amorphous In-Ga oxide (In:Ga = 1:5), O atom (bonded to 3 Ga; 2.61 Å from the defect) at interstitial H (charge +1; as a hydroxyl; nearest metals Ga at 2.3 Å, In at 2.6 Å, Ga at 2.7 Å, In at 2.9 Å and In at 2.9 Å) by r²SCAN (remark: such values missed their lab check; a learned potential made the glass) → oxygen-17 quadrupolar coupling C_Q 6.71 MHz, quadrupole asymmetry parameter η 0.23
amorphous In-Ga oxide (In:Ga = 1:2), O atom (bonded to 1 In and 2 Ga; 3.34 Å from the defect) at an O vacancy holding two H (charge +2; as one H on metal and a hydroxyl; the missing O was bonded to 1 In and 2 Ga; nearest metals Ga at 1.9 Å, In at 2.2 Å, Ga at 2.5 Å, Ga at 2.8 Å and Ga at 3.6 Å) by HSE06 on r²SCAN geometries (remark: such values missed their lab check; a learned potential made the glass; the sign means little, as η is near 1) → oxygen-17 quadrupolar coupling C_Q 5.44 MHz
amorphous 1:3:2 indium-gallium-zinc oxide, O atom (bonded to 1 Ga and 2 Zn; to 1 In, 1 Ga and 2 Zn without the defect; 2.73 Å from the defect) at an O vacancy with one H 2.2 Å away (charge -1; as H on metal; the missing O was bonded to 3 Ga; the metals nearest to the vacant site are Ga at 1.6 Å, Ga at 1.6 Å, Ga at 2.5 Å, Ga at 3.2 Å and Ga at 3.3 Å) by HSE06 on r²SCAN geometries (remark: such values missed their lab check; a learned potential made the glass; metals trap two of the electrons, and in HSE06 such forms are almost never as stable as charge +1) → oxygen-17 quadrupolar coupling C_Q -2.63 MHz
amorphous In-Ga oxide (In:Ga = 2:1), O atom (bonded to 3 In; 3.92 Å from the defect) at an O vacancy holding one H (charge -1; as H on metal; the missing O was bonded to 2 In and 1 Ga; nearest metals Ga at 1.5 Å, In at 2.0 Å, In at 2.6 Å, In at 3.2 Å and Ga at 3.2 Å) by r²SCAN (remark: such values missed their lab check; a learned potential made the glass; it may ionize in a larger cell; metals trap two of the electrons, and in HSE06 such forms are almost never as stable as charge +1) → oxygen-17 quadrupolar coupling C_Q 5.80 MHz, quadrupole asymmetry parameter η 0.31
amorphous 2:1:3 indium-gallium-zinc oxide, O atom (bonded to 2 In and 2 Zn at 1.92 to 2.28 Å), defect-free, quenched sample 3 by HSE06 on r²SCAN geometries (remark: such values missed their lab check; a learned potential made the glass) → oxygen-17 quadrupolar coupling C_Q 1.73 MHz
a-Ga-Zn-O (cation ratio Ga:Zn = 1:2), O atom (bonded to 1 Ga and 2 Zn at 1.81 to 1.92 Å), defect-free, quenched sample 7 by HSE06 on r²SCAN geometries (remark: such values missed their lab check; a learned potential made the glass) → oxygen-17 quadrupolar coupling C_Q 4.51 MHz
a-Ga-Zn-O (cation ratio Ga:Zn = 1:1), O atom (bonded to 2 Ga and 2 Zn; to 2 Ga and 1 Zn without the defect; 3.65 Å from the defect) at an O vacancy (charge +2; the missing O was bonded to 1 Ga and 3 Zn; nearest metals Ga at 2.2 Å, Zn at 2.7 Å, Zn at 2.8 Å, Zn at 2.8 Å and Zn at 3.1 Å) by HSE06 on r²SCAN geometries (remark: such values missed their lab check; a learned potential made the glass; includes a lasting rearrangement of the glass) → oxygen-17 quadrupolar coupling C_Q 2.55 MHz
amorphous 1:2:1 indium-gallium-zinc oxide, O atom (bonded to 2 In and 2 Ga; to 2 In and 1 Ga without the defect; 3.05 Å from the defect) at an O vacancy with two H 2.2 and 4.7 Å away (charge +2; as one H on metal and a hydroxyl; the missing O was bonded to 2 In, 1 Ga and 1 Zn; the metals nearest to the vacant site are Zn at 2.0 Å, Ga at 2.1 Å, In at 2.5 Å, In at 2.9 Å and Ga at 3.2 Å) by LAK on r²SCAN geometries (remark: such values missed their lab check; a learned potential made the glass) → oxygen-17 quadrupolar coupling C_Q -3.25 MHz
amorphous In-Ga-Zn oxide (In:Ga:Zn = 2:1:2), O atom (bonded to 2 In, 1 Ga and 1 Zn at 1.91 to 2.28 Å), defect-free, quenched sample 7 by HSE06 on r²SCAN geometries (remark: such values missed their lab check; a learned potential made the glass) → oxygen-17 quadrupolar coupling C_Q 1.72 MHz
a-In-Zn-O (cation ratio In:Zn = 2:1), O atom (bonded to 1 In and 3 Zn; 2.75 Å from the defect) at interstitial H (charge -1; as a hydroxyl; nearest metals In at 2.5 Å, Zn at 2.5 Å, In at 2.6 Å, In at 2.7 Å and In at 3.0 Å) by HSE06 on r²SCAN geometries (remark: such values missed their lab check; a learned potential made the glass; it may ionize in a larger cell; metals trap two of the electrons, and in HSE06 such forms are almost never as stable as charge +1) → oxygen-17 quadrupolar coupling C_Q 2.79 MHz
a-In-Ga-O (cation ratio In:Ga = 3:1), O atom (bonded to 4 In at 2.15 to 2.26 Å), defect-free, quenched sample 5 by HSE06 on r²SCAN geometries (remark: such values missed their lab check; a learned potential made the glass) → oxygen-17 quadrupolar coupling C_Q 1.87 MHz
a-Ga-Zn-O (cation ratio Ga:Zn = 1:5), O atom (bonded to 1 Ga and 3 Zn at 1.88 to 2.07 Å), defect-free, quenched sample 6 by r²SCAN (remark: such values missed their lab check; a learned potential made the glass; the sign means little, as η is near 1) → oxygen-17 quadrupolar coupling C_Q 2.85 MHz, quadrupole asymmetry parameter η 0.97
amorphous 1:3:6 indium-gallium-zinc oxide, O atom (bonded to 1 In and 2 Ga at 1.86 to 2.09 Å), defect-free, quenched sample 7 by r²SCAN (remark: such values missed their lab check; a learned potential made the glass) → oxygen-17 quadrupolar coupling C_Q 5.71 MHz, quadrupole asymmetry parameter η 0.33
amorphous In₂O₃, O atom (bonded to 4 In; 3.51 Å from the defect) at interstitial H (charge -1; as H on metal; nearest metals In at 2.1 Å, In at 2.2 Å, In at 2.4 Å, In at 2.5 Å and In at 3.2 Å) by LAK on r²SCAN geometries (remark: such values missed their lab check; a learned potential made the glass; usually not the lowest form at this charge; includes a lasting rearrangement of the glass) → oxygen-17 quadrupolar coupling C_Q -1.72 MHz
amorphous 5:1:6 indium-gallium-zinc oxide, O atom (bonded to 1 In, 1 Ga and 2 Zn at 1.89 to 2.20 Å), defect-free, quenched sample 7 by HSE06 on r²SCAN geometries (remark: such values missed their lab check; a learned potential made the glass) → oxygen-17 quadrupolar coupling C_Q -1.95 MHz
amorphous 3:2:1 indium-gallium-zinc oxide, O atom (bonded to 2 In and 1 Ga; 3.26 Å from the defect) at an O vacancy holding one H (charge +1; as H on metal; the missing O was bonded to 3 In; nearest metals In at 2.0 Å, In at 2.5 Å, In at 3.2 Å, In at 3.3 Å and Ga at 3.5 Å) by HSE06 on r²SCAN geometries (remark: such values missed their lab check; a learned potential made the glass; the sign means little, as η is near 1) → oxygen-17 quadrupolar coupling C_Q 5.33 MHz